Computed values

At the r2SCAN level, the (110) tetragonal Nb$_5$Ge$_3$ surface (terminated by 2 Ge over 2 Nb) shows a work function of 4.8 eV. At the r2SCAN level, the (100) In$_5$PdLa surface (#123) (terminated by half a plane of In over LaPdIn$_2$) shows a work function of 4.2 eV. According to r2SCAN+rVV10, the (100) ordered AgTe$_{1.5}$S$_{0.5}$ surface (#9) (terminated by Te$_2$S over AgTe) has a work function of 5.1 eV. According to r2SCAN, the (110) surface of Cu2FeSnSe4 (I-42m) (ending in FeSnSe2 over Se) has a work function of 5.3 eV. At the r2SCAN+rVV10 level, the (0001) surface of Zr2Te3 (R-3) (ending in Zr over 3 Te) shows a work function of 2.7 eV. According to r2SCAN, the (100) Co$_{16}$Ti$_6$Si$_7$ surface (#225) (terminated by 4 Co over 4 Co and Ti) has a work function of 4.5 eV. According to r2SCAN, the (100) surface of Cu3(AsF6)F6 (Im-3m) (ending in F over Cu3AsF8) (remark: The work function lies outside the usual range, so it may be wrong) has a work function of 7.8 eV. At the r2SCAN level, the (001) surface of Nb2Rh2GaSb (I-42d) (ending in half a plane of Rh over Nb2GaSb) shows a work function of 4.0 eV. According to r2SCAN, the (112) Sn$_2$ZnGd surface (#129) (terminated by Sn over Gd$_2$Zn$_2$Sn$_2$) has a work function of 4.0 eV. At the r2SCAN level, the (111) L21 GaTiNi$_2$ surface (terminated by Ni over Ga) shows a work function of 4.0 eV. According to r2SCAN, the (10$\bar{1}$0) Al$_2$Fe$_6$B surface (#189) (terminated by Fe over Al) has a work function of 4.6 eV. According to r2SCAN, the (010) FeAg$_2$F$_6$ surface (#12) (terminated by Ag over 2 F) has a work function of 6.2 eV. According to r2SCAN, the (110) ZnMnY$_2$C surface (#123) (terminated by 2 Y over MnZnC) has a work function of 3.0 eV. According to r2SCAN, the (110) CuAg$_2$AsS$_4$ surface (#82) (terminated by S over AgAs) has a work function of 5.8 eV. At the r2SCAN level, the (001) MoSi surface (#129) (terminated by Si over Mo) shows a work function of 4.3 eV. At the r2SCAN level, the (111) MgCu$_6$O$_8$ surface (#225) (terminated by 3 O over Cu$_3$Mg) shows a work function of 6.3 eV. According to r2SCAN, the (0001) AlCuY surface (#189) (terminated by Cu$_2$Al$_3$ over Y$_3$Cu) has a work function of 4.4 eV. According to r2SCAN, the (001) Al$_4$CoMn$_3$ surface (#123) (terminated by Al over Mn, Al and Co) has a work function of 4.2 eV. According to r2SCAN, the (100) AlZn$_3$Au$_4$La$_2$ surface (#115) (terminated by LaAu$_2$Zn$_2$ over LaAu$_2$ZnAl) has a work function of 3.9 eV. At the r2SCAN level, the (100) cubic Laves phase Ni$_2$Ca surface (terminated by half a plane of Ca over 2 Ni) shows a work function of 3.0 eV. At the r2SCAN level, the (101) IrMnZr surface (#74) (terminated by half a plane of Zr over MnIr$_2$) shows a work function of 3.6 eV. According to r2SCAN+rVV10, the (110) AlMnAg$_2$Se$_4$ surface (#82) (terminated by half a plane of Se over Se and AgMn) has a work function of 5.8 eV. At the r2SCAN level, the (100) CoVP surface (#62) (terminated by V over Co) shows a work function of 3.6 eV. At the r2SCAN level, the (110) surface of ZrB12 (Fm-3m) (ending in ZrB2 over 5 B) shows a work function of 4.2 eV.